AMSET without the carriers' screening of phonons (r2SCAN's bands fitted to HSE06's, with spin-orbit coupling) run on ordered Mg0.5Cd0.5Sb2 (F222), temperature: 600, bands: hse06, carriers: holes, doping: 19 finished: polar optical phonon scattering rate of holes in the pure crystal at 600 K = 58.8 per ps, Seebeck coefficient calculated with AMSET at 600 K and a hole concentration of 10¹⁹ cm⁻³ = 446 μV/K
AMSET without the carriers' screening of phonons (r2SCAN's bands fitted to HSE06's, with spin-orbit coupling) run on AuAsTe (C2/c), temperature: 600, bands: hse06, carriers: holes, doping: 19 finished: polar optical phonon scattering rate of holes in the pure crystal at 600 K = 8.4 per ps, Seebeck coefficient calculated with AMSET at 600 K and a hole concentration of 10¹⁹ cm⁻³ = 413 μV/K
AMSET without the carriers' screening of phonons (r2SCAN's bands fitted to HSE06's, with spin-orbit coupling) run on Se3S (P3_121), temperature: 600, bands: hse06, carriers: holes, doping: 19 finished: polar optical phonon scattering rate of holes in the pure crystal at 600 K = 44.1 per ps, Seebeck coefficient calculated with AMSET at 600 K and a hole concentration of 10¹⁹ cm⁻³ = 476 μV/K